crystal & space group & theory & result \\
\hline
AuBaZn$_2$ & Cmcm & r2SCAN & 5d-projected local density of states at the Fermi level per eV per barium atom 0.80; 5d-projected local density of states at the Fermi level per eV per gold atom 0.058; 3d-projected local density of states at the Fermi level per eV per zinc atom 0.006 \\
Pt$_5$RhSn$_2$ & Pbam & r2SCAN & 4d-projected local density of states at the Fermi level per eV per rhodium atom 1.11; 5d-projected local density of states at the Fermi level per eV per platinum atom 0.61; 5s-projected local density of states at the Fermi level per eV per tin atom 0.002; 5p-projected local density of states at the Fermi level per eV per tin atom 0.025 \\
Al2ErNi & Cmcm & r2SCAN & 5d-projected local density of states at the Fermi level per eV per erbium atom 0.60; 3d-projected local density of states at the Fermi level per eV per nickel atom 0.25; 3p-projected local density of states at the Fermi level per eV per aluminum atom 0.26 \\
Ca$_2$MgSr & P4/mmm & r2SCAN & 4d-projected local density of states at the Fermi level per eV per strontium atom 1.07; 3d-projected local density of states at the Fermi level per eV per calcium atom 0.90 \\